Within RPBE on r2SCAN geometries, Ru solute in hexagonal Os (P6_3/mmc, #194) (remark: the same calculation in r2SCAN missed its lab check on differences between solutes) is found to have an activation energy for vacancy-mediated diffusion at equilibrium, referenced to the most stable site of 6.04 eV.